At the r2SCAN level, Al3 As5 B1 Ga1 (R3m, no. 160) shows a computed bandgap of 0.53 eV.
According to HSE06, Cd1 Mg2 Se4 Zn1 (P3m1, no. 156) has a computed bandgap of 2.35 eV.
At the HSE06 level, Ga4 Sc1 Ti2 (I4/mmm, no. 139) shows a computed bandgap of 0.00 eV.
At the HSE06 level, Na2Al2P2S (C2/m) shows a computed bandgap of 2.90 eV.
According to mBEEF, Cd1 In1 Rh2 (Fm-3m, no. 225) has a computed bandgap of 0.00 eV.
At the DD-r2SCANH level, Ca3PtO4 (I4/mmm) shows a computed bandgap of 3.92 eV.
According to HSE06, MoTiCN (R3m) (at 7.5 GPa) has a computed bandgap of 0.00 eV.
According to LDA, Cd3 Mg2 Se2 Te4 Zn1 (C2, no. 5) has a computed bandgap of 0.81 eV.
According to OFR2, ditungsten boride (I4/mcm, no. 140) has a computed bandgap of 0.00 eV. When it is measured, the band gap is 0 eV (a metal, no gap).
According to HSEsol+SOC, Ru3 Ta1 (P6_3/mmc, no. 194) has a computed bandgap of 0.00 eV.
According to LDA, Ge2 Si1 (P3m1, no. 156) (under biaxial strain of -1.5% in the (0001) plane) has a computed bandgap of 0.28 eV.
According to r2SCAN+SOC, cadmium indium selenide (I-42m, no. 121) has a computed bandgap of 1.13 eV. As measured, CdIn2Se4 (phase not stated) has a band gap of 1.51 eV (indirect).